Computed values

Crystal & Space group & Case & Theory & Remark & Result \\
\hline
otherwise bare Si(001)-2×1 with a single-atomic-layer Ge termination & - & reaction SiH2CH3* → SiH2* + CH3* (decomposition of an adsorbed fragment; the group's CH3 moves to a surface Ge atom that is two bonds from its site, and its Si atom bonds to a surface Ge atom that is two bonds from its site) at the two atoms of one dimer (Ge-SiH2CH3 and Ge-H), 2.36 nm² cell & r2SCAN+rVV10 & a state with two lone dangling bonds may have a lower, spin-polarized form & zero-point correction to the reaction energy -0.01 eV \\
HfO$_2$ in the antipolar Pbca structure with a cation-site Ti doping level of 6.25% & - & clamped to the polar phase's (111) plane at 0% biaxial strain, in its own lowest orientation, one quasi-random Hf30Ti2O64 cell & PBEsol & not checked against measurements & energy relative to the polar Pca21 film -13.7 meV per formula unit \\
HF$_2$⁻-induced rupture of the Ge–Cl bond of Ge(OH)$_3$-Cl in aqueous media & - & 3 further explicit waters, etchant at 1 mol/L, associative path & PBE0-D3(BJ)/SMD//B3LYP-D4 & this method missed its lab check & Gibbs energy of the reactant complex relative to the separated reactants (25 °C) 3.5 kJ/mol; Gibbs energy of the first transition state relative to the separated reactants (Ge-F forms and H transfer, 25 °C) 22.3 kJ/mol; Gibbs energy of the intermediate relative to the separated reactants (adduct, 25 °C) -5.7 kJ/mol; Gibbs energy of the second transition state relative to the separated reactants (Ge-Cl breaks, 25 °C) 2.7 kJ/mol; Gibbs energy of the product complex relative to the separated reactants (25 °C) -16.2 kJ/mol \\
gaseous CHFBr & - & name: bromofluoromethyl radical & r2SCAN-D4//ωB97X-D3(BJ) & not checked against measurements & vertical ionization energy 9.08 eV; vertical electron affinity -0.01 eV; adiabatic electron affinity 1.19 eV; anion vertical detachment energy 2.29 eV \\
4H-carborundum & - & copper dopant on a silicon site, 4H polytype, charge 0, spin 3/2, on the hexagonal site of Si, about C3v symmetry, nucleus: C with 4 Si at 1.88 to 1.89 Å, 4.76 Å from the atom with the most spin, mean of 6 alike & HSE06 & - & isotropic ¹³C hyperfine coupling a 3.46 MHz; axial ¹³C hyperfine coupling b (A∥ = a + 2b) 1.55 MHz; net spin on the atom (in its Voronoi cell) 0.039 electrons; net s spin on the atom (in its PAW sphere) 0.002 electrons; net p spin on the atom (in its PAW sphere) 0.024 electrons \\
TNSe & Cmcm & r2SCAN structure, axes a < b < c & LAK & without dispersion, so weakly bound layers or chains may lie too far apart & ballistic conductance per area (across the (111) plane) 0.116 ×10¹⁵ S/m² \\
Si$_3$Ge (P-4m2 phase) in which phosphorus substitutes for 1.56% of the germanium (1.9×10²⁰ P atoms per cubic centimeter) & - & ordered alloy, periodic array of neutral dopants, at the undoped r2SCAN lattice, no spin-orbit coupling & r²SCAN & the same calculation in HSE06 missed its lab check & optical effective mass along c (undoped host with as many electrons in rigid bands) 0.311 m_e; optical effective mass perpendicular to c (undoped host with as many electrons in rigid bands) 0.581 m_e \\
pristine (100) surface of TiN & - & tricarbonyl(cycloheptatriene)molybdenum adsorbed on a full inhibitor layer of butanethiol (bound by BuSH → C4H9S* + ½ H2; 5.6 per nm²), 1.78 nm² cell, gas at 10 Pa & transition-state theory on rev-vdW-DF2//r2SCAN+rVV10 & not checked against measurements; its electronic state is in doubt; the reference layer relaxed to a lower form; with estimated vibrations & log10 of the equilibrium fractional coverage by the intact molecule, ignoring reactions (250 °C) -11.2 \\
L12 scandium trialuminide & - & - & TASK & not checked against measurements & Fermi surface area summed over both spins 22.7 Å⁻²; mean Fermi velocity 10.2 ×10⁵ m/s; density of states at the Fermi level 0.265 states/(eV atom) \\
otherwise bare In$_2$O$_3$(111) slab in the bixbyite structure carrying 5.1 adsorbed HBr per nm² & - & 1.78 nm² cell & r2SCAN+rVV10 & a rebuilt layer, which a real surface needn't reach & mean Bader charge before the modification (surface O bonded to 1 H of the added atoms) -1.25 e; mean Bader charge after the modification (surface O bonded to 1 H of the added atoms) -1.28 e; mean length of the intact back bonds to In before the modification (surface O bonded to 1 H of the added atoms) 2.145 Å; mean length of the intact back bonds to In after the modification (surface O bonded to 1 H of the added atoms) 2.232 Å \\
2H-WS2 (P63/mmc) with P on 2.08% of the S sites (7.7×10²⁰ cm⁻³) & - & bulk layered crystal, periodic array of neutral dopants, at the undoped r2SCAN+rVV10 lattice, no spin-orbit coupling & TASK on r2SCAN+rVV10 geometries & not checked against measurements & Fermi level below the valence band edge 0.412 eV; Fermi level below the conduction band edge 1.696 eV \\
Mg and Ta co-doped wurtzite AlN (16.7% and 8.33% of cation sites, respectively) & - & (0001) film at 0% biaxial strain, one quasi-random Al36Mg8Ta4N48 cell & PBEsol & the same calculation in r2SCAN+rVV10 missed its lab check & optical permittivity perpendicular to c 4.98; optical permittivity along c 5.29 \\
methyl-terminated amorphous SiO$_2$ with residual OH (2.8 Si-CH$_3$ and 1.4 OH per nm²), a model of SiOCH & - & reaction O-H* + Ru(cymene)(chd) → O-Ru(cymene)(chd·H)* (Ru(cymene)(chd) = (1,3-cyclohexadiene)(p-cymene)ruthenium) at a full inhibitor layer of (dimethylamino)trimethylsilane (bound by SiMe3(NMe2) + H* → SiC3H9* + C2H7N; 0.7 per nm²), 1.45 nm² cell & rev-vdW-DF2//r2SCAN+rVV10 & not checked against measurements; from a constrained structure, not a true saddle; one patch of a glass that a learned potential made; the slab may have a lower form & transition-state energy (relative to the separated reactants) 0.95 eV; activation barrier (from the adsorbed state) 1.69 eV; shift of the transition-state energy by the inhibitor (inhibited less uninhibited surface, each at its best site) 0.83 eV \\
Zn and Ti co-doped wurtzite Al$_{0.67}$Sc$_{0.33}$N (4.17% and 4.17% of cation sites, respectively) & - & stress-free, one quasi-random Al28Sc16Ti2Zn2N48 cell & HSE06 & the same calculation in r2SCAN+rVV10 missed its lab check & electromechanical coupling kt² 23.2 % \\
diamond-cubic germanium & - & substitutional yttrium, net spin 0 μB at charge +1 and 1 μB at charge 0 & DD-r2SCAN & it has rearranged away from the named sites; one charge is never the lowest (negative U); such values missed their lab check & vertical emission energy if radiative (electron capture at charge +1) 0.65 eV \\
gas-phase ion-pair dissociation e⁻ + ReOCl$_2$ → ReCl$_2$⁺ + O⁻ + e⁻ & - & - & PBE0-D3(BJ)//ωB97X-D3(BJ) & not checked against measurements & thermochemical threshold energy at 0 K 13.73 eV \\
amorphous indium-zinc oxide (1:1 In:Zn) & - & O atom (bonded to 1 In and 3 Zn; 3.55 Å from the defect) at interstitial H (charge -1; as a hydroxyl; nearest metals Zn at 2.4 Å, Zn at 2.4 Å, Zn at 2.5 Å, In at 2.7 Å and In at 3.0 Å) & LAK on r2SCAN geometries & such values missed their lab check; a learned potential made the glass; it may ionize in a larger cell; metals trap two of the electrons, and in HSE06 such forms are almost never as stable as charge +1 & quadrupole coupling C_Q of ¹⁷O -1.57 MHz \\
amorphous In-Ga-Zn oxide (In:Ga:Zn = 3:1:1) & - & O atom (neighbours In at 2.12 Å (which has 6 O), In at 2.14 Å (6 O), In at 2.18 Å (5 O), In at 2.28 Å (4 O); 3.66 Å from the defect) at an O vacancy (charge 0; the missing O was bonded to 3 In; nearest metals In at 1.7 Å, In at 2.0 Å, In at 2.6 Å, Zn at 3.3 Å and In at 3.6 Å), 1 eV broadening, energy scale calibrated to ZnO's measured peak & r2SCAN with a full core hole & such values missed their lab check; a learned potential made the glass & onset of the O K-edge absorption (where the cross-section reaches 0.25 Mb) 531.57 eV; centroid of the O K-edge absorption (over 528 to 548 eV) 538.46 eV; peak energy of the O K-edge absorption (1st of 3 peaks) 533.1 eV; peak energy of the O K-edge absorption (2nd of 3 peaks) 538.7 eV; peak energy of the O K-edge absorption (3rd of 3 peaks) 545.4 eV \\
initially bare Al(111), after adsorbing 7.3 I per nm² & - & 0.83 nm² cell & r2SCAN+rVV10 & a rebuilt layer, which a real surface needn't reach & number of broken back bonds in the cell 9 \\
Cs_i in amorphous InGaZnO$_4$ & - & Fermi level at mid-gap & HSE06 on r2SCAN geometries & not checked against measurements; a learned potential made the glass & most stable charge state 1 e \\
(0001) face of bare cobalt & - & ordered monolayer of the thiol C2H6S (R-SH → RS* + ½ H2, R = ethyl), 4.76 molecules per nm², 1 per cell & r2SCAN+rVV10 on rev-vdW-DF2 geometries & not checked against measurements & reaction energy per molecule (from the uncoated surface and the gas, negative if favourable) -1.81 eV; work function of the uncoated surface 5.11 eV \\
Y–Gd co-doped polar o-phase HfO$_2$ (Pca2_1) with Y on 3.12% and Gd on 3.12% of cation sites, compensated by vacancies on 1.56% of O sites & - & stress-free, one quasi-random Hf30YGdO63 cell, single domain, axis 1 the long one and 3 along the polarization as counted from fluorite & HSE06 & not checked against measurements & piezoelectric constant e33 -1.26 C/m²; piezoelectric constant e31 -1.67 C/m²; piezoelectric constant e32 -1.38 C/m²; piezoelectric constant e15 -0.28 C/m²; piezoelectric constant e24 0.50 C/m² \\
tetragonal (P42/nmc) HfO2 with Ce on 3.12% of the cation sites & - & stress-free, one quasi-random Hf31CeO64 cell & r2SCAN+rVV10 & - & effective coordination number of Ce 7.6; mean bond length of Ce 2.286 Å; effective coordination number of Hf 6.6; mean bond length of Hf 2.140 Å; effective coordination number of O 3.3; mean bond length of O 2.144 Å \\
ordered Hf$_{0.5}$Zr$_{0.5}$O$_2$ & Pc & aluminum interstitial migration, an ordered alloy, path: the lowest for long-range travel along one line, charge +3 & PBEsol & a rival form or path lies close; not checked against measurements & migration volume (positive if pressure raises the barrier) -2.3 Å³; slope of the migration barrier with tensile biaxial strain in the (001) plane 80 meV/%; slope of the migration barrier with tensile strain under uniaxial stress along [100] 16 meV/% \\